InO3Sc (R3m, No. 160)
functional: r2SCAN
formation energy: -2.78 eV per atom

AgAlMg6 (I4/mmm, No. 139)
functional: r2SCAN
formation energy: -0.02 eV per atom

I2La2Pb (P-3m1, No. 164)
functional: SevenNet-l3i5+D3(BJ) (machine-learned potential)
formation energy: -1.31 eV per atom

As2PSSc4 (Imma, No. 74)
functional: r2SCAN
formation energy: -1.80 eV per atom

Ta5TiW6 (Immm, No. 71)
functional: r2SCAN
formation energy: -0.06 eV per atom

rhombohedral CNi3
functional: LDA
remark: doubtful: it includes the strain energy of another functional's geometry
formation energy: 0.01 eV per atom
expt.: CNi3 (hexagonal, R-3c): formation enthalpy = 36 kJ/mol (298 K)

S4V5 (I4/m, No. 87)
functional: RPA@r2SCAN
formation energy: -1.06 eV per atom

Cd2STe4Zn3 (R3m, No. 160)
functional: PET-OMAD-S (machine-learned potential)
formation energy: -0.40 eV per atom

Co10Ir5Rh (C222, No. 21)
functional: PBEsol
formation energy: 0.04 eV per atom

As2Ni4Yb (P42/mnm, No. 136)
functional: PET-OMat-S (machine-learned potential)
formation energy: -0.62 eV per atom

CsSSe2V (P-1, No. 2)
functional: PBEsol
formation energy: -0.95 eV per atom

Ge2SnTe6 (C2/c, No. 15)
functional: PET-OMat-S (machine-learned potential)
formation energy: -0.04 eV per atom